Simulation summary

Compound, System, Method, Remark, Ground-state Bader charge of O [e], "Q_Bader of O (final state, incl. core-hole charge) [e]"
α-cristobalite SiO2(101) surface with 4.9 single silanol groups per nm², "surface O atom (bonded to Si, and to Hf of the adsorbate; 0.3 Å below the adsorbate-free surface's top heavy atom) beside the adsorbed product of the step O-HfBr3* + NH3 → O-HfBr2(NH2)* + HBr (earlier: HfBr4 binds at O-H and loses Br as HBr), coverage 0.61 per nm²", r2SCAN on r2SCAN+rVV10 geometries, the product may have lower forms, -1.44, -0.83